compound	symmetry	method	remark	net spin moment [μB per atom]
NaCo3Se6	#162	DFT-PBEsol	-	0.00
La2(CN2)NCl	Cmmm	DFT-PBE	-	0.00
ZrAsTe	#71	DFT (r2SCAN)	-	0.00
RbIrTe2	#166	DFT (r2SCAN)	-	0.00
RbSbF6	#80	DFT-PBE	-	0.00
MnNi6CuH2	Fm-3m	DFT (r2SCAN)	-	0.62
CsInH2	Cmcm	DFT (r2SCAN)	-	0.00
LuCo2Be4	#136	DFT (r2SCAN)	-	0.00
SrPd2Ge2	#139	DFT-PBEsol	-	0.00
MgZrIn2	#139	DFT (r2SCAN)	-	0.00
Er2Te4O11	C2/c	DFT (r2SCAN)	4f moments left out	0.00
GeWO4	I41/a	DFT (r2SCAN)	-	0.00
LaNi12B6	#166	DFT-PBE	-	0.00
K3ZnH5	I4/mcm	DFT (r2SCAN)	-	0.00
BaNbO3	#194	DFT (r2SCAN)	-	0.00
CoCrO2(OH)2	#43	r2SCAN+U	-	0.38
irarsite (IrAsS)	#198	vdW-DF3-opt2	-	0.00
USi	#62	DFT (r2SCAN)	-	1.71
Sr3AsBr3	#221	DFT-PBE	-	0.00
TlCo2F6	#74	r2SCAN+U	-	0.11
Fe2TiSb	#225	DFT-PBE	-	0.00
TiNbN3	#148	DFT (r2SCAN)	-	0.00
Na3NCl6	#12	DFT (r2SCAN)	-	0.00
FeRuO3F2	#5	DFT (r2SCAN)	-	0.00